Relaxed structures from a DFT study of interstitial H inside the layer in free-standing monolayer 1T-HfSe2

They can include metastable forms and reference structures, such as a clean host or a free molecule. Learned potentials proposed many of the starting structures, and made any amorphous part.

A slab (HHf36Se72, charge +1), relaxed in HSE06:
109
Lattice="22.623 0 0 -11.3115 19.5921 0 0 0 19" pbc="T T F"
H 7.542 18.59 7.713
Se 7.541 17.108 7.842
Se -3.77 10.884 8.039
Se 0.006 10.88 8.048
Se 15.077 10.88 8.047
Se -5.654 14.155 8.04
Se -1.885 14.155 8.041
Se 1.873 1.091 8.082
Se 5.652 1.093 8.072
Se 9.431 1.093 8.072
Se 13.21 1.091 8.083
Se 17.025 1.077 8.141
Se 20.681 1.077 8.141
Se 0.009 4.35 8.069
Se 15.074 4.349 8.069
Se 3.769 4.351 8.081
Se 7.541 4.354 8.078
Se 11.314 4.351 8.081
Se 18.853 4.355 8.083
Se -1.878 7.617 8.055
Se 1.892 7.612 8.065
Se 5.658 7.616 8.08
Se 9.424 7.616 8.079
Se 13.191 7.611 8.063
Se 16.961 7.617 8.055
Se 3.778 10.872 8.061
Se 7.541 10.882 8.081
Se 11.305 10.871 8.059
Se 1.888 14.149 8.052
Se 5.654 14.138 8.075
Se 9.428 14.138 8.075
Se 13.195 14.149 8.051
Se -7.539 17.428 8.051
Se -3.77 17.425 8.051
Se -0.001 17.428 8.052
Se 3.776 17.427 8.077
Se 11.307 17.427 8.076
Hf 0.015 0.006 9.648
Hf 3.779 0.004 9.631
Hf 7.541 0.003 9.625
Hf 11.304 0.004 9.632
Hf 15.068 0.006 9.649
Hf -1.839 3.337 9.628
Hf 5.662 3.267 9.637
Hf 9.421 3.267 9.636
Hf 16.922 3.337 9.627
Hf 3.779 6.529 9.641
Hf 7.542 6.528 9.64
Hf 11.304 6.529 9.64
Hf -3.77 6.555 9.609
Hf 0.016 6.56 9.625
Hf 15.067 6.56 9.625
Hf -5.652 9.805 9.6
Hf -1.888 9.805 9.601
Hf 1.886 9.795 9.618
Hf 5.66 9.786 9.641
Hf 9.423 9.786 9.64
Hf 13.197 9.795 9.616
Hf 3.753 13.029 9.612
Hf 7.542 13.046 9.648
Hf 11.33 13.029 9.61
Hf -7.53 13.058 9.595
Hf -3.77 13.063 9.595
Hf -0.01 13.058 9.596
Hf -9.389 16.326 9.6
Hf -5.646 16.327 9.606
Hf -1.895 16.327 9.606
Hf 1.849 16.326 9.601
Hf 1.905 3.267 9.651
Hf 13.178 3.267 9.651
Hf 5.568 16.276 9.661
Hf 9.515 16.276 9.661
Hf 18.853 0.209 9.856
Se -0.002 2.185 11.198
Se 3.774 2.171 11.198
Se 7.542 2.171 11.192
Se 11.309 2.171 11.198
Se 15.085 2.185 11.198
Se 1.881 5.45 11.191
Se 5.656 5.44 11.198
Se 9.427 5.44 11.198
Se -1.887 5.464 11.189
Se 13.202 5.45 11.191
Se 16.97 5.464 11.189
Se -3.77 8.721 11.166
Se -0.008 8.715 11.177
Se 3.763 8.711 11.188
Se 7.542 8.706 11.2
Se 11.32 8.711 11.187
Se 15.091 8.716 11.176
Se -5.652 11.977 11.158
Se -1.888 11.977 11.159
Se 1.872 11.97 11.172
Se 5.646 11.974 11.19
Se 9.438 11.974 11.189
Se 13.211 11.97 11.171
Se -7.534 15.234 11.163
Se -3.77 15.235 11.163
Se -0.006 15.235 11.164
Se 3.736 15.217 11.185
Se 11.347 15.216 11.184
Se 7.542 15.265 11.155
Se -9.424 18.492 11.186
Se -5.654 18.495 11.177
Se -1.886 18.495 11.178
Se 1.883 18.492 11.187
Se 5.677 18.466 11.173
Se 9.407 18.466 11.173
Se 18.853 2.283 11.287

A slab (HHf36Se72, net moment 1 μB), relaxed in HSE06:
109
Lattice="22.623 0 0 -11.3115 19.5921 0 0 0 19" pbc="T T F"
Se 1.873 1.082 7.91
Se 5.654 1.087 7.923
Se 9.427 1.087 7.929
Se 13.2 1.086 7.925
Se 16.98 1.081 7.912
Se 20.738 1.161 7.854
Se -0.003 4.359 7.926
Se 3.767 4.353 7.924
Se 7.541 4.354 7.927
Se 11.313 4.353 7.927
Se 15.086 4.353 7.925
Se 18.856 4.359 7.926
Se -1.885 7.62 7.932
Se 1.886 7.62 7.93
Se 5.655 7.62 7.929
Se 9.427 7.62 7.927
Se 13.198 7.619 7.929
Se 16.967 7.62 7.93
Se -3.77 10.884 7.932
Se 0.001 10.884 7.932
Se 3.77 10.883 7.929
Se 7.54 10.888 7.923
Se 11.312 10.888 7.922
Se 15.083 10.883 7.928
Se -5.654 14.149 7.929
Se 1.884 14.149 7.931
Se 5.65 14.15 7.924
Se 13.203 14.149 7.922
Se -1.885 14.15 7.931
Se 9.426 14.165 7.909
Se -7.537 17.411 7.923
Se -3.768 17.416 7.928
Se 0 17.416 7.929
Se 3.767 17.411 7.925
Se 7.478 17.38 7.853
Se 11.374 17.38 7.852
H 9.425 18.505 8.919
Hf 9.427 16.39 9.416
Hf 7.597 19.56 9.418
Hf 11.257 19.561 9.417
Hf 7.538 0.002 9.486
Hf 11.316 0.002 9.487
Hf -1.885 3.279 9.502
Hf 1.876 3.254 9.474
Hf 5.651 3.262 9.479
Hf 9.427 3.265 9.484
Hf 13.202 3.262 9.48
Hf 16.977 3.253 9.476
Hf 0.005 6.532 9.486
Hf 3.77 6.526 9.487
Hf 7.541 6.531 9.484
Hf 11.312 6.531 9.484
Hf 15.083 6.526 9.487
Hf 18.848 6.532 9.486
Hf -5.657 9.795 9.49
Hf -1.885 9.796 9.488
Hf 1.887 9.795 9.49
Hf 5.66 9.799 9.486
Hf 9.426 9.802 9.478
Hf 13.194 9.798 9.485
Hf -3.77 13.061 9.487
Hf 0 13.061 9.488
Hf 3.772 13.057 9.485
Hf 7.547 13.076 9.473
Hf 11.307 13.075 9.472
Hf 15.082 13.057 9.483
Hf -9.414 16.32 9.498
Hf -5.652 16.33 9.483
Hf -1.885 16.328 9.49
Hf 1.882 16.33 9.486
Hf 5.643 16.32 9.5
Hf -7.555 19.589 9.473
Hf 3.786 19.59 9.475
Se -0.007 2.142 11.012
Se 18.861 2.142 11.013
Se 3.761 2.171 11.033
Se 7.537 2.178 11.04
Se 11.315 2.178 11.041
Se 15.092 2.171 11.035
Se -1.885 5.446 11.049
Se 1.884 5.432 11.039
Se 5.656 5.438 11.041
Se 9.426 5.443 11.041
Se 13.197 5.439 11.041
Se 16.969 5.433 11.04
Se -3.771 8.707 11.046
Se 0.001 8.707 11.046
Se 3.774 8.706 11.043
Se 7.545 8.711 11.04
Se 11.309 8.711 11.04
Se 15.079 8.707 11.043
Se -5.657 11.973 11.044
Se -1.885 11.973 11.046
Se 1.887 11.973 11.046
Se 5.664 11.98 11.038
Se 9.427 11.984 11.032
Se 13.189 11.98 11.037
Se -7.538 15.236 11.045
Se -3.771 15.24 11.044
Se 0.001 15.239 11.046
Se 3.768 15.236 11.047
Se 7.568 15.262 11.011
Se 11.286 15.262 11.01
Se -9.459 18.513 11.01
Se -5.666 18.507 11.037
Se -1.886 18.507 11.043
Se 1.895 18.507 11.04
Se 5.69 18.513 11.013
Se 9.427 18.503 11.148

A slab (HHf36Se72, net moment 1 μB), relaxed in HSE06:
109
Lattice="22.623 0 0 -11.3115 19.5921 0 0 0 19" pbc="T T F"
Se 20.737 1.274 7.795
Se 7.384 17.321 7.796
Se 11.47 17.318 7.797
Se 1.861 1.072 7.9
Se 5.66 1.075 7.945
Se 13.192 1.077 7.946
Se 16.99 1.074 7.901
Se 3.764 4.36 7.942
Se 7.541 4.352 7.945
Se 11.312 4.352 7.947
Se 15.088 4.362 7.946
Se 9.427 7.618 7.947
Se 7.531 10.883 7.946
Se 11.324 10.883 7.949
Se 9.427 14.172 7.903
Se 9.426 1.074 7.967
Se 0 4.4 7.953
Se 18.851 4.401 7.955
Se -1.886 7.64 8.013
Se 1.878 7.636 7.992
Se 5.645 7.624 7.964
Se 13.208 7.625 7.969
Se 16.974 7.637 7.997
Se -3.765 10.888 8.034
Se -0.007 10.888 8.03
Se 3.753 10.881 7.993
Se 15.1 10.882 7.999
Se -5.639 14.138 8.017
Se -1.886 14.142 8.032
Se 1.868 14.139 8.012
Se 5.618 14.124 7.954
Se 13.237 14.123 7.96
Se -7.501 17.39 7.956
Se -3.76 17.399 7.997
Se -0.011 17.4 7.995
Se 3.731 17.392 7.954
H 9.427 18.503 8.722
Hf 9.427 16.535 9.339
Hf 7.723 19.488 9.333
Hf 11.13 19.487 9.33
Hf 7.527 0.001 9.53
Hf 11.328 0.001 9.53
Hf 1.848 3.221 9.472
Hf 17.005 3.221 9.475
Hf -1.885 3.268 9.526
Hf 5.637 3.255 9.486
Hf 9.427 3.261 9.503
Hf 13.217 3.255 9.489
Hf 3.763 6.518 9.525
Hf 7.538 6.532 9.502
Hf 11.315 6.532 9.504
Hf 15.09 6.518 9.53
Hf 5.664 9.808 9.528
Hf 9.427 9.818 9.491
Hf 13.189 9.808 9.533
Hf 7.563 13.115 9.475
Hf 11.292 13.116 9.479
Hf -9.424 16.327 9.529
Hf 5.655 16.326 9.525
Hf -7.597 19.583 9.475
Hf 3.828 19.583 9.474
Hf 0.004 6.524 9.555
Hf 18.848 6.524 9.558
Hf -1.885 9.793 9.594
Hf 1.89 9.794 9.576
Hf 16.963 9.794 9.582
Hf -3.773 13.063 9.596
Hf 0.003 13.063 9.593
Hf 3.78 13.061 9.555
Hf 15.073 13.061 9.562
Hf -5.66 16.334 9.559
Hf -1.885 16.332 9.578
Hf 1.89 16.334 9.556
Se -0.017 2.098 10.987
Se 18.872 2.098 10.989
Se 3.751 2.168 11.038
Se 15.104 2.167 11.04
Se 9.426 11.997 11.043
Se 7.601 15.295 10.99
Se 11.252 15.295 10.992
Se -9.505 18.531 10.989
Se 5.736 18.529 10.988
Se 7.532 2.192 11.065
Se 11.321 2.191 11.066
Se -1.883 5.438 11.103
Se 1.893 5.406 11.074
Se 5.662 5.43 11.063
Se 9.426 5.444 11.061
Se 13.192 5.429 11.067
Se 16.963 5.406 11.078
Se -3.777 8.7 11.136
Se 0.012 8.7 11.133
Se 3.792 8.695 11.097
Se 7.556 8.709 11.065
Se 11.297 8.709 11.068
Se 15.062 8.696 11.103
Se -5.667 11.972 11.138
Se 1.9 11.971 11.133
Se 5.691 11.986 11.076
Se 13.162 11.987 11.081
Se -7.546 15.245 11.107
Se 3.778 15.243 11.102
Se -3.773 15.254 11.136
Se 0.006 15.254 11.134
Se -5.685 18.531 11.078
Se -1.885 18.53 11.101
Se 1.916 18.529 11.076
Se -1.883 11.975 11.153
Se 9.427 18.506 11.205

A slab (HHf36Se72, charge -1), relaxed in r2SCAN+rVV10:
109
Lattice="22.5286 0 0 -11.2643 19.5103 0 0 0 19" pbc="T T F"
Se 20.652 1.253 7.786
Se 7.364 17.257 7.787
Se 11.411 17.258 7.787
Se 1.849 1.067 7.889
Se 5.634 1.076 7.924
Se 9.387 1.075 7.941
Se 13.141 1.075 7.921
Se 16.926 1.067 7.887
Se 3.749 4.34 7.924
Se 7.509 4.335 7.927
Se 11.264 4.336 7.925
Se 15.026 4.341 7.921
Se 0.003 4.373 7.929
Se 18.773 4.374 7.928
Se 5.625 7.592 7.941
Se 9.387 7.587 7.926
Se 13.15 7.592 7.94
Se 7.503 10.842 7.923
Se 11.272 10.842 7.923
Se 5.601 14.07 7.928
Se 9.388 14.125 7.889
Se 13.174 14.07 7.929
Se -7.475 17.325 7.929
Se 3.722 17.324 7.927
Se -1.876 7.602 7.972
Se 1.874 7.599 7.959
Se 16.901 7.6 7.959
Se -3.75 10.841 7.985
Se -0.003 10.841 7.985
Se 3.743 10.836 7.959
Se 15.032 10.836 7.959
Se -5.619 14.083 7.973
Se -1.877 14.086 7.985
Se 1.865 14.083 7.972
Se -3.746 17.333 7.959
Se -0.009 17.333 7.958
H 9.388 18.426 8.748
Hf 9.387 16.462 9.339
Hf 7.689 19.406 9.339
Hf 11.087 19.407 9.34
Hf 7.495 0.001 9.499
Hf 11.279 0.001 9.498
Hf 1.843 3.207 9.454
Hf 5.614 3.241 9.468
Hf 9.388 3.248 9.481
Hf 13.161 3.242 9.465
Hf 16.933 3.206 9.452
Hf -1.876 3.255 9.501
Hf 0.006 6.497 9.518
Hf 3.748 6.49 9.499
Hf 7.507 6.505 9.481
Hf 11.268 6.505 9.48
Hf 15.027 6.489 9.497
Hf 18.769 6.496 9.517
Hf -1.877 9.751 9.542
Hf 1.882 9.753 9.534
Hf 5.641 9.767 9.499
Hf 9.388 9.776 9.466
Hf 13.134 9.767 9.498
Hf 16.892 9.752 9.534
Hf -3.756 13.008 9.542
Hf 0.003 13.008 9.542
Hf 3.764 13.006 9.517
Hf 15.012 13.006 9.517
Hf 7.53 13.059 9.454
Hf 11.245 13.059 9.455
Hf -9.383 16.257 9.501
Hf -5.634 16.265 9.518
Hf -1.877 16.264 9.534
Hf 1.88 16.266 9.516
Hf 5.629 16.257 9.501
Hf -7.564 19.501 9.455
Hf 3.81 19.502 9.452
Se -0.018 2.098 10.973
Se 18.792 2.099 10.972
Se 3.736 2.157 11.018
Se 7.502 2.176 11.039
Se 11.274 2.177 11.038
Se 15.039 2.157 11.015
Se 1.881 5.389 11.045
Se 5.636 5.408 11.039
Se 9.388 5.419 11.037
Se 13.139 5.407 11.037
Se 16.893 5.388 11.044
Se 7.522 8.674 11.039
Se 11.253 8.674 11.038
Se 5.661 11.936 11.045
Se 9.387 11.945 11.017
Se 13.114 11.935 11.045
Se 7.561 15.225 10.973
Se 11.214 15.224 10.973
Se -9.455 18.445 10.973
Se -5.657 18.445 11.045
Se 1.903 18.445 11.043
Se 5.701 18.445 10.972
Se -1.877 5.417 11.066
Se -3.761 8.665 11.087
Se 0.007 8.665 11.087
Se 3.772 8.662 11.063
Se 15.003 8.661 11.062
Se -5.641 11.92 11.087
Se -1.877 11.923 11.099
Se 1.887 11.92 11.087
Se -7.511 15.175 11.067
Se -3.756 15.183 11.087
Se 0.003 15.184 11.087
Se 3.757 15.176 11.066
Se -1.876 18.445 11.062
Se 9.387 18.427 11.214

A slab (HHf36Se72, charge -1), relaxed in HSE06:
109
Lattice="22.623 0 0 -11.3115 19.5921 0 0 0 19" pbc="T T F"
Se 20.739 1.266 7.792
Se 7.386 17.325 7.793
Se 11.466 17.326 7.793
Se 1.86 1.073 7.896
Se 5.658 1.08 7.936
Se 13.194 1.08 7.934
Se 16.993 1.074 7.894
Se 0 4.394 7.942
Se 3.765 4.361 7.935
Se 7.541 4.354 7.937
Se 11.312 4.354 7.937
Se 15.089 4.36 7.935
Se 18.853 4.394 7.943
Se 9.427 7.62 7.937
Se 7.533 10.887 7.935
Se 11.321 10.889 7.936
Se 5.621 14.13 7.943
Se 13.232 14.129 7.943
Se 9.427 14.181 7.896
Se -7.505 17.395 7.944
Se 3.736 17.394 7.943
Se 9.426 1.078 7.954
Se -1.885 7.635 7.99
Se 1.881 7.633 7.975
Se 5.647 7.625 7.954
Se 13.206 7.625 7.954
Se 16.973 7.633 7.975
Se -3.766 10.887 8.003
Se -0.004 10.887 8.004
Se 3.757 10.882 7.976
Se 15.097 10.882 7.976
Se -5.642 14.142 7.991
Se -1.885 14.145 8.004
Se 1.872 14.142 7.991
Se -3.761 17.404 7.976
Se -0.009 17.404 7.976
H 9.427 18.504 8.729
Hf 9.425 16.535 9.336
Hf 7.723 19.486 9.335
Hf 11.13 19.487 9.338
Hf 7.526 0.001 9.514
Hf 11.327 0.002 9.514
Hf 1.849 3.219 9.463
Hf 17.005 3.219 9.465
Hf -1.884 3.267 9.518
Hf 5.637 3.254 9.479
Hf 9.427 3.262 9.493
Hf 13.217 3.255 9.478
Hf 0.006 6.523 9.535
Hf 3.764 6.517 9.514
Hf 7.538 6.533 9.493
Hf 11.315 6.533 9.493
Hf 15.09 6.517 9.513
Hf 18.848 6.522 9.535
Hf 5.665 9.808 9.514
Hf 9.427 9.818 9.479
Hf 13.189 9.809 9.513
Hf 3.78 13.06 9.535
Hf 7.562 13.116 9.465
Hf 11.292 13.116 9.468
Hf 15.074 13.061 9.536
Hf -9.424 16.326 9.517
Hf -5.659 16.334 9.537
Hf 1.888 16.335 9.536
Hf 5.652 16.326 9.52
Hf -7.598 19.583 9.467
Hf 3.828 19.584 9.464
Hf -1.885 9.792 9.562
Hf 1.89 9.793 9.553
Hf 16.963 9.793 9.553
Hf -3.772 13.062 9.562
Hf 0.003 13.062 9.562
Hf -1.885 16.332 9.553
Se -0.016 2.101 10.982
Se 18.871 2.1 10.981
Se 3.751 2.167 11.03
Se 15.102 2.166 11.029
Se 9.427 5.443 11.05
Se 9.427 11.995 11.03
Se 7.599 15.291 10.982
Se 11.255 15.292 10.983
Se -9.5 18.526 10.983
Se 5.73 18.527 10.981
Se 7.533 2.187 11.053
Se 11.321 2.188 11.052
Se -1.885 5.44 11.085
Se 1.89 5.409 11.06
Se 5.661 5.43 11.053
Se 13.193 5.43 11.052
Se 16.964 5.409 11.06
Se -3.777 8.7 11.107
Se 0.008 8.7 11.107
Se 3.789 8.698 11.08
Se 7.555 8.71 11.053
Se 11.299 8.71 11.053
Se 15.065 8.697 11.08
Se -5.665 11.97 11.107
Se -1.885 11.973 11.12
Se 1.895 11.97 11.107
Se 5.687 11.986 11.06
Se 13.166 11.986 11.061
Se -7.543 15.239 11.085
Se -3.772 15.248 11.108
Se 0.003 15.248 11.108
Se 3.772 15.239 11.086
Se -5.682 18.524 11.061
Se -1.885 18.524 11.08
Se 1.913 18.525 11.06
Se 9.426 18.504 11.208

A slab (HHf36Se72, charge -2, net moment 1 μB), relaxed in r2SCAN+rVV10:
109
Lattice="22.5286 0 0 -11.2643 19.5103 0 0 0 19" pbc="T T F"
Se 20.651 1.252 7.775
Se 7.372 17.263 7.789
Se 11.401 17.263 7.788
Se 1.844 1.069 7.89
Se 5.633 1.079 7.918
Se 9.388 1.078 7.945
Se 13.142 1.079 7.922
Se 16.929 1.07 7.893
Se 3.748 4.343 7.925
Se 7.511 4.338 7.93
Se 11.265 4.338 7.931
Se 15.026 4.343 7.928
Se 0.003 4.376 7.927
Se 18.77 4.376 7.929
Se 5.625 7.595 7.948
Se 9.388 7.59 7.928
Se 13.15 7.594 7.95
Se 7.503 10.844 7.931
Se 11.272 10.844 7.93
Se 5.603 14.072 7.928
Se 9.387 14.128 7.898
Se 13.171 14.071 7.926
Se -7.478 17.328 7.926
Se 3.724 17.328 7.929
Se -1.878 7.604 7.978
Se 1.874 7.601 7.959
Se 16.9 7.601 7.961
Se -3.75 10.842 7.991
Se -0.004 10.842 7.991
Se 3.744 10.838 7.966
Se 15.031 10.837 7.966
Se -5.62 14.085 7.976
Se -1.877 14.087 7.985
Se 1.866 14.085 7.978
Se -3.746 17.335 7.96
Se -0.007 17.335 7.961
H 9.387 18.434 8.762
Hf 11.082 19.413 9.35
Hf 9.387 16.466 9.356
Hf 7.692 19.413 9.351
Hf 7.493 0.003 9.5
Hf 11.281 0.003 9.502
Hf -1.876 3.246 9.495
Hf 1.842 3.208 9.454
Hf 5.614 3.242 9.47
Hf 9.388 3.249 9.485
Hf 13.162 3.242 9.473
Hf 16.934 3.208 9.457
Hf 0.002 6.493 9.522
Hf 3.748 6.49 9.504
Hf 7.506 6.505 9.487
Hf 11.268 6.505 9.488
Hf 15.027 6.49 9.506
Hf 18.773 6.492 9.524
Hf 1.882 9.751 9.541
Hf 5.641 9.768 9.506
Hf 9.387 9.777 9.476
Hf 13.134 9.768 9.506
Hf 16.892 9.75 9.541
Hf -3.758 13.009 9.548
Hf 0.004 13.009 9.548
Hf 3.765 13.009 9.524
Hf 15.01 13.008 9.523
Hf 7.531 13.061 9.462
Hf 11.243 13.061 9.461
Hf -9.389 16.263 9.496
Hf -5.638 16.268 9.518
Hf -1.878 16.266 9.537
Hf 1.883 16.268 9.521
Hf 5.635 16.263 9.499
Hf -7.569 19.504 9.453
Hf 3.815 19.504 9.457
Hf -1.877 9.751 9.55
Se -0.018 2.101 10.978
Se 18.794 2.101 10.98
Se 3.733 2.155 11.02
Se 7.501 2.175 11.043
Se 11.273 2.175 11.045
Se 15.041 2.156 11.023
Se 1.879 5.385 11.048
Se 9.387 5.417 11.043
Se 7.521 8.673 11.048
Se 11.254 8.674 11.048
Se 9.388 11.946 11.031
Se 7.559 15.226 10.981
Se 11.217 15.226 10.98
Se -9.454 18.445 10.983
Se -5.659 18.445 11.044
Se 1.905 18.444 11.047
Se 5.7 18.445 10.986
Se -1.876 5.412 11.076
Se 5.635 5.406 11.05
Se 13.139 5.406 11.053
Se 16.896 5.385 11.05
Se -3.76 8.663 11.095
Se 0.006 8.663 11.094
Se 3.771 8.661 11.071
Se 15.003 8.661 11.072
Se -5.642 11.922 11.098
Se -1.877 11.924 11.104
Se 1.887 11.921 11.098
Se 5.661 11.936 11.052
Se 13.114 11.937 11.051
Se -7.514 15.18 11.067
Se -3.759 15.186 11.091
Se 0.004 15.185 11.092
Se 3.76 15.179 11.07
Se -1.878 18.445 11.07
Se 9.388 18.422 11.225

A slab (HHf36Se72, net moment 1 μB), relaxed in HSE06:
109
Lattice="22.623 0 0 -11.3115 19.5921 0 0 0 19" pbc="T T F"
Se 1.964 1.133 7.269
Se 5.675 1.1 7.337
Se 9.427 1.096 7.332
Se 13.179 1.1 7.333
Se 16.892 1.133 7.265
Se 20.739 1.06 7.346
Se 0.014 4.357 7.32
Se 3.791 4.364 7.336
Se 7.547 4.357 7.347
Se 11.307 4.357 7.345
Se 15.063 4.364 7.333
Se 18.841 4.357 7.318
Se -1.884 7.621 7.316
Se 1.893 7.619 7.332
Se 5.663 7.615 7.334
Se 9.427 7.614 7.348
Se 13.191 7.616 7.332
Se 16.962 7.62 7.33
Se -3.77 10.885 7.327
Se 0.001 10.884 7.327
Se 3.775 10.879 7.333
Se 7.543 10.862 7.338
Se 11.311 10.863 7.338
Se 15.079 10.88 7.333
Se -5.655 14.149 7.32
Se -1.885 14.149 7.328
Se 1.885 14.149 7.318
Se 5.66 14.137 7.322
Se 9.427 14.06 7.271
Se 13.194 14.137 7.324
Se -7.532 17.424 7.323
Se -3.767 17.42 7.333
Se -0.003 17.42 7.331
Se 3.763 17.423 7.32
Se 7.565 17.427 7.347
Se 11.288 17.429 7.349
Hf 0.159 0.091 8.788
Hf 18.695 0.091 8.785
Hf 9.426 16.144 8.79
Hf 3.827 0.003 8.898
Hf 7.556 0 8.896
Hf 11.297 0 8.894
Hf 15.026 0.003 8.893
Hf -1.884 3.271 8.852
Hf 1.917 3.313 8.896
Hf 5.672 3.273 8.909
Hf 9.428 3.27 8.909
Hf 13.183 3.274 8.905
Hf 16.938 3.312 8.892
Hf -3.767 6.536 8.876
Hf -0.002 6.537 8.877
Hf 3.779 6.542 8.896
Hf 7.546 6.528 8.911
Hf 11.308 6.528 8.909
Hf 15.076 6.542 8.894
Hf -5.651 9.798 8.885
Hf -1.885 9.797 8.885
Hf 1.882 9.798 8.885
Hf 5.649 9.782 8.897
Hf 9.427 9.779 8.911
Hf 13.205 9.783 8.896
Hf 7.515 13.01 8.898
Hf 11.338 13.01 8.9
Hf -7.533 13.061 8.881
Hf -3.768 13.06 8.886
Hf -0.001 13.06 8.885
Hf 3.764 13.061 8.879
Hf -9.421 16.323 8.857
Hf -5.651 16.32 8.88
Hf -1.884 16.323 8.885
Hf 1.882 16.32 8.878
Hf 5.651 16.323 8.856
Se 9.425 18.505 10.272
Se 0.01 2.173 10.416
Se 15.077 2.18 10.447
Se 18.843 2.172 10.413
Se -1.885 5.43 10.43
Se -3.768 8.705 10.441
Se -0.001 8.705 10.442
Se -5.655 11.974 10.443
Se -1.884 11.972 10.448
Se 1.886 11.975 10.443
Se -7.55 15.244 10.434
Se -3.771 15.237 10.443
Se 0.004 15.237 10.442
Se 3.78 15.244 10.432
Se 7.551 15.232 10.418
Se 11.302 15.233 10.419
Se -9.426 18.515 10.418
Se 5.656 18.516 10.415
Se 3.777 2.181 10.451
Se 7.545 2.172 10.463
Se 11.31 2.172 10.461
Se 5.653 5.447 10.463
Se 9.428 5.442 10.475
Se 13.202 5.446 10.461
Se 16.972 5.449 10.458
Se 1.882 5.451 10.46
Se 3.763 8.711 10.455
Se 7.536 8.707 10.464
Se 11.319 8.706 10.464
Se 15.091 8.711 10.454
Se 5.647 11.972 10.462
Se 9.427 11.966 10.453
Se 13.207 11.971 10.463
Se -5.649 18.496 10.462
Se -1.884 18.495 10.454
Se 1.882 18.497 10.459
H 9.421 18.504 11.735

A slab (HHf36Se72, charge +1, net moment 2 μB), relaxed in HSE06:
109
Lattice="22.623 0 0 -11.3115 19.5921 0 0 0 19" pbc="T T F"
Se 20.738 1.278 7.795
Se 7.378 17.32 7.796
Se 11.475 17.321 7.796
Se 1.867 1.077 7.905
Se 16.987 1.078 7.906
Se 9.428 14.172 7.907
Se 5.664 1.081 7.958
Se 9.427 1.079 7.982
Se 13.191 1.082 7.959
Se 0.004 4.4 7.96
Se 3.768 4.364 7.958
Se 7.543 4.355 7.965
Se 11.311 4.355 7.967
Se 15.086 4.364 7.961
Se 18.849 4.401 7.961
Se -1.885 7.638 8.017
Se 1.882 7.634 8.002
Se 5.649 7.624 7.982
Se 9.428 7.618 7.967
Se 13.206 7.624 7.985
Se 16.971 7.634 8.005
Se -3.765 10.887 8.033
Se -0.005 10.887 8.032
Se 3.757 10.881 8.002
Se 7.532 10.883 7.96
Se 11.323 10.882 7.961
Se 15.097 10.88 8.005
Se -5.64 14.14 8.017
Se -1.885 14.144 8.032
Se 1.87 14.141 8.016
Se 5.618 14.124 7.961
Se 13.236 14.123 7.961
Se -7.498 17.395 7.959
Se -3.759 17.404 8.002
Se -0.01 17.405 8.002
Se 3.729 17.395 7.96
H 9.427 18.505 8.717
Hf 9.426 16.535 9.332
Hf 7.722 19.488 9.331
Hf 11.131 19.488 9.332
Hf 7.527 0 9.544
Hf 11.327 0 9.544
Hf 1.85 3.221 9.482
Hf 17.005 3.221 9.486
Hf -1.884 3.266 9.529
Hf 5.637 3.254 9.507
Hf 9.427 3.261 9.525
Hf 13.216 3.255 9.509
Hf 3.764 6.518 9.544
Hf 7.538 6.533 9.525
Hf 11.315 6.533 9.527
Hf 15.09 6.518 9.547
Hf 5.664 9.809 9.544
Hf 9.427 9.818 9.509
Hf 13.19 9.809 9.547
Hf 7.562 13.116 9.485
Hf 11.292 13.115 9.487
Hf -9.425 16.327 9.528
Hf 5.654 16.326 9.53
Hf -7.597 19.583 9.483
Hf 3.827 19.583 9.485
Hf 0.004 6.523 9.564
Hf 18.849 6.523 9.566
Hf -1.885 9.793 9.596
Hf 1.89 9.794 9.583
Hf 16.963 9.794 9.586
Hf -3.773 13.063 9.596
Hf 0.003 13.063 9.595
Hf 3.779 13.062 9.564
Hf 15.075 13.062 9.566
Hf -5.66 16.334 9.564
Hf -1.885 16.332 9.583
Hf 1.889 16.334 9.564
Se -0.019 2.094 10.995
Se 18.874 2.093 10.996
Se 7.603 15.298 10.996
Se 11.25 15.299 10.996
Se -9.508 18.528 10.995
Se 5.738 18.528 10.996
Se 3.747 2.163 11.054
Se 7.531 2.187 11.086
Se 11.322 2.187 11.087
Se 15.106 2.163 11.056
Se -1.884 5.434 11.111
Se 1.89 5.404 11.088
Se 5.66 5.428 11.086
Se 9.426 5.442 11.086
Se 13.193 5.428 11.089
Se 16.965 5.404 11.091
Se -3.778 8.699 11.142
Se 0.009 8.699 11.14
Se 3.789 8.697 11.113
Se 7.555 8.711 11.087
Se 11.298 8.711 11.089
Se 15.065 8.697 11.117
Se -5.667 11.971 11.142
Se 1.897 11.97 11.14
Se 5.691 11.989 11.089
Se 9.426 12.001 11.057
Se 13.163 11.99 11.091
Se -7.548 15.243 11.111
Se 0.004 15.25 11.14
Se 3.778 15.242 11.111
Se -3.773 15.25 11.14
Se -5.687 18.526 11.088
Se -1.885 18.524 11.113
Se 1.917 18.526 11.089
Se -1.884 11.973 11.155
Se 9.427 18.504 11.205
